surface reaction Ru(cyclo[CH2CHCHCHCHCH])_ads → Ru_ads + cyclo[CH2CHCHCHCHCH]_ads on Ru(10-15) by optB88-vdW//rev-vdW-DF2 (remark: this method puts whole depositions too far uphill) -> reaction energy with each species adsorbed separately 0.03 eV